Computed values

ordered Si0.5Ge0.5O2 (I-4m2, No. 119) by PBEsol (remark: doubtful: it includes the strain energy of another functional's geometry) → mixing energy relative to SiO2 and GeO2 in the Fd-3m structure 4.619 meV per atom
SiGe3O8 (P-4m2) by SevenNet-0 (machine-learned potential) (remark: doubtful: the cell and its end members may not have kept one structure) → mixing energy relative to SiO2 and GeO2 in the Fd-3m structure 4.737 meV per atom